Task: estimate the r2SCAN result for AlHf₂ in P6̄2m (using the Ti₂Al cell parameters) (remark: without LO-TO splitting).
Answer: highest optical phonon frequency at Γ 409 1/cm

Q: What does r2SCAN give for AlPSe₃Te in P1 (remark: without LO-TO splitting)?
A: The highest optical phonon frequency at Γ is 415 1/cm.

Q: What does PBEsol give for CaGeMg in P4/nmm (remark: without LO-TO splitting)?
A: The highest optical phonon frequency at Γ is 285 1/cm.

Task: estimate the PBEsol result for V3SnN in Pm-3m (remark: without LO-TO splitting).
Answer: highest optical phonon frequency at Γ 637 1/cm

Q: What does GFN1-xTB (tight binding) give for Cu3AgCl4 in I-42m (-0.8% biaxial strain in the (001) plane) (remark: without LO-TO splitting)?
A: The highest optical phonon frequency at Γ is 253 1/cm.

Task: estimate the PBEsol result for MnRuW₂ in Fm3̄m (remark: without LO-TO splitting).
Answer: highest optical phonon frequency at Γ 137 1/cm

Q: What does PET-MAD-S 1.6 (machine-learned potential) give for IrZr₂ in I4/mmm (remark: without LO-TO splitting)?
A: The highest optical phonon frequency at Γ is 239 1/cm.

Task: estimate the PET-OMat-S (machine-learned potential) result for Ti2Ru4RhAl3 in P4mm (remark: without LO-TO splitting).
Answer: highest optical phonon frequency at Γ 361 1/cm

Task: estimate the PBEsol result for Al₆AsP₅ in P4̄m2 (-1.6% strain applied along the [001] axis) (remark: without LO-TO splitting).
Answer: highest optical phonon frequency at Γ 470 1/cm

Task: estimate the rVV10 result for O₆SiSn₂Zr in R3 (remark: without LO-TO splitting).
Answer: highest optical phonon frequency at Γ 658 1/cm

Task: estimate the PET-OMAD-S (machine-learned potential) result for FeCoAl2 in Fm-3m (remark: without LO-TO splitting).
Answer: highest optical phonon frequency at Γ 363 1/cm

Q: What does PBEsol give for CdPb2S3 in Immm (+0.8% biaxial strain in the (001) plane) (remark: without LO-TO splitting)?
A: The highest optical phonon frequency at Γ is 233 1/cm.